According to PBEsol on rescaled r2SCAN geometries, the substitutional-interstitial W-N pair (W on the Ru site) in elemental ruthenium (Ru) (space group P6$_3$/mmc, #194) (96-site supercell, 2.02 Å apart, sharing 4 host neighbours, N beside 5 Ru) (remark: not checked against measurements) has a pair binding energy (positive when binding is favorable) of 0.326 eV.

At the r2SCAN meta-GGA level, Pd on Al's site in wurtzite AlN (space group P63mc) (charge -3) shows a smallest eigenvalue of the on-site force-constant matrix of Pd of 3.2 eV/Å², an on-site force constant of Pd along the intermediate principal axis of 5.4 eV/Å² and an on-site force constant of Pd along the stiffest direction of 10.8 eV/Å².

According to HSE06 hybrid DFT, the Fe–Au complex ($\mathrm{Fe_{i}}$–$\mathrm{Au_{Si}}$) in diamond cubic elemental silicon (in its lowest form at each charge) (remark: the spin is unsure) has an acceptor ionization energy (0/-) of 0.81 eV, a dε(0/-1)/dP, referenced to the VBM of 6 meV/GPa and a pressure coefficient of the (0/-1) transition level relative to the conduction band, as depth below the CBM of -24 meV/GPa.

According to harmonic transition-state theory on optB88-vdW//rev-vdW-DF2, the reaction Cu(CF3C(O)CC(CF3)O)(vtms)* → Cu(vtms)* + CF3C(O)CC(CF3)O* on Al/Cu-terminated η2-CuAl(001) (axes b < c < a) (vtms: vinyltrimethylsilane, SiC5H12) (remark: the same calculation in rev-vdW-DF2 missed its lab check on barriers) has a log10 of the forward rate constant in s⁻¹ at 200 °C of 11.6, a log10 of the forward rate constant in s⁻¹ at 300 °C of 11.8, a log10 of the forward rate constant in s⁻¹ at 400 °C of 11.9 and a base-10 logarithm of the per-site reverse rate constant in s⁻¹ at 300 °C and unit coverages of 5.3.

According to r2SCAN+rVV10, a surface Al atom (bonded to H and 9 Al; level with the adsorbate-free surface's top heavy atom) beside the adsorbed product of the step OMe* → H2C=O* + H* (earlier: OMe is adsorbed alone) on bare (111)-oriented aluminum surface (coverage 0.91 per nm²) (remark: the product may have lower forms) has an interatomic distance between bonded Al and H atoms of 1.79 Å, a shortest Al-Al bond distance of 2.70 Å and a longest Al–Al bond length of 3.00 Å.

According to RPBE//rev-vdW-DF2, Al(CH$_3$)$_2$(a) + NiCl$_2$(a) → Al(CH$_3$)$_2$Cl(a) + NiCl(a) on a Ni(111) surface (remark: this method puts whole depositions too far uphill; a bond is so stretched that an adsorbate may be little more than its pieces; a pose with a barely broken bond is lower) has an energy of reaction with all species adsorbed separately of 0.36 eV.

At the r2SCAN+rVV10//rev-vdW-DF2 level, the decomposition of SiHCl$_3$* to SiCl$_3$* + H* over Ni/Si-terminated NiSi(111) in the presence of coadsorbed PF$_3$ (2.6 nm⁻²) (1.16 nm² cell) (remark: the same calculation in rev-vdW-DF2 missed its lab check on clean surfaces' barriers) shows a forward activation barrier from the adsorbed reactant of 0.81 eV, an E$_{TS}$ − E(gas-phase reactant) of 0.41 eV and a transition-state destabilization relative to the clean surface, both energies referenced to the gas (positive = less stable) of 0.56 eV.

At the r2SCAN+rVV10 level, the etch step (*Ge)2(*GeBr)GeBr + H2O(g) + H2O(g) → (*Ge)2(*GeBr)Ge(OH) + HBr(g) + H2O(g) (H2O replacing Br, with a second H2O as the proton's relay) on Br-Ge(100) surface (2×1, 1 Br on each dimer atom) (1.28 nm² cell) (remark: the saddle may be that of another motion) shows a vibrational zero-point correction to ΔE‡ with respect to the pre-reaction adsorption complex of -0.03 eV and a zero-point correction to the barrier measured from the separated reactants of 0.11 eV.

According to harmonic transition-state theory on r2SCAN+rVV10//rev-vdW-DF2, the reaction HfH(cyclo[CCHCHCHCH])Cp(NH)Cl* → HfH(cyclo[CCHCHCHCH])CpCl* + NH* on Hf/N-terminated HfN(100) (remark: the same calculation in rev-vdW-DF2 missed its lab check on barriers; the barrier may be too low, as DFT didn't follow the whole path) has a log10 of the forward rate constant in s⁻¹ at 200 °C of -10.3, a log10 of the forward rate constant in s⁻¹ at 300 °C of -6.3, a log10 of the forward rate constant in s⁻¹ at 400 °C of -3.4 and a base-10 logarithm of the per-site reverse rate constant in s⁻¹ at 300 °C and unit coverages of 5.5.

According to DD-PBE0 on HSE06 geometries, the Y–Ti complex (YHf–TiHf) in baddeleyite-type hafnium dioxide (charge 0, spin 1/2, about C1 symmetry, nucleus: Hf with 7 O at 2.00 to 2.30 Å, 2.17 Å from the atom with the most spin) (remark: a lower, rearranged state exists; the isotropic part lacks core polarization) has an isotropic component of the ¹⁷⁷Hf hyperfine tensor of -19.3 MHz and an axial part (A∥ − A$_{iso}$)/2 of the ¹⁷⁷Hf hyperfine tensor of 0.83 MHz.

According to r2SCAN meta-GGA, tetragonal (P42/nmc) Hf0.5Zr0.5O2 with Na on 6.25% of the cation sites and compensating vacancies on 4.69% of the O sites (stress-free, one quasi-random Hf15Zr15Na2O61 cell) (remark: not checked against measurements; the tetragonal cell is distorted, and is tetragonal only on average; the atoms moved further after the cell was relaxed, which leaves some stress) has a pseudocubic short-axis length of 5.106 Å, an intermediate axis length of the pseudocubic unit cell of 5.108 Å and a max(a$_{pc}$, b$_{pc}$, c$_{pc}$) of 5.140 Å.

At the harmonic transition-state theory on rev-vdW-DF2 level, the reaction N(CH3)3* → CH3N(CH2)CH3* + H* on Al-terminated Ni2Al3(10-11) (remark: this method missed its lab check on barriers) shows a log10 of the forward rate constant in s⁻¹ at 200 °C of 1.5, a log10 of the forward rate constant in s⁻¹ at 300 °C of 3.4, a log10 of the forward rate constant in s⁻¹ at 400 °C of 4.8, a base-10 logarithm of the per-site reverse rate constant in s⁻¹ at 300 °C and unit coverages of -2.5 and a log₁₀ of the surface reaction probability per collision from the gas phase at 300 °C of -4.5.

According to GGA-PBEsol, the band of the O-H stretch of OH bonded to Ga and In (2 modes per cell) at the reacting site before the step O-H* + O-AlCl2* → (O)2AlCl* + HCl (earlier: AlCl3 monomer binds at O-H and loses Cl as HCl) on amorphous InGaZnO$_4$ with 6.9 OH/nm² (1.2 nm² cell) (remark: such values missed their lab check in r2SCAN+rVV10; one small patch, and a learned potential made the glass; other bonds also changed, which the equation doesn't show) has an intensity-weighted harmonic frequency ΣI_iω_i/ΣI_i of 3645 cm-1.

At the GGA-PBEsol level, the band of the O-H stretch of OH bonded to Si (one mode per cell) at the reacting site before the step O-SiMe3* + MgCp2 → O-Mg(C5H5)* + Si(C5H5)Me3 (earlier: SiMe3(NMe2) binds at O-H and loses NMe2 as HNMe2) on low-cristobalite SiO$_2$(101) (single-silanol coverage: 4.9 nm⁻²) (1.6 nm² cell) (remark: not checked against measurements) shows a per-cell infrared absorption intensity for light polarized normal to the surface of 32 km/mol.

At the r2SCAN+rVV10 level, a wurtzite AlN (0001) slab model (space group P63mc, 7 cation layers, no substrate) (2×2 cell, with 3 × (OH⁻ added on the positive face and H⁺ added on the negative face), doped with 1 Sc for Al per 33 Å² cell, dopants in the outermost cation layer at the polarization's negative face) (remark: not checked against measurements) shows an average bond-vector change from doping in cation layer 7, counting from the positively polarized face of 0.15 Å.

At the LDA on r2SCAN geometries level, the (112) antiphase boundary in zinc(II) sulfide (ZnS) (space group F$\bar{4}$3m, #216) (after sliding sideways from the ideal structure, mean of two inequivalent boundaries) (remark: not checked against measurements; the two boundaries charge each other, so it depends on their spacing) shows a planar fault energy of 2498 mJ/m².